[PBEsol] ZnCa2Te3 in No. 182 (remark: doubtful: the cell and its end members may not have kept one structure): energy of mixing ΔE_mix (reference states: CaTe and ZnTe, both in space group P63/mmc) = 88.03 meV/atom